DFT results

orthorhombic Ag$_3$LiO$_2$ [#38]
functional: LDA
remark: doubtful: the cell and its end members may not have kept one structure
energy of mixing from Li2O and Ag2O in the P42/mnm structure: -39.11 meV/atom